PET-MAD-S 1.6 (machine-learned potential) gives C3 N3 Nb1 Ti5 (space group P4mm) a volume per atom of 10.1 Å³ per atom. r²SCAN gives As4 Ga1 In4 P1 (space group R3m) ((0001)-plane biaxial strain: +3%) a volume per atom of 28.0 Å³ per atom.